Calculated properties

I$_2$K$_4$O (I4/mmm) was studied in r²SCAN+rVV10, where its mean atomic volume equals 33.6 Å^3/atom.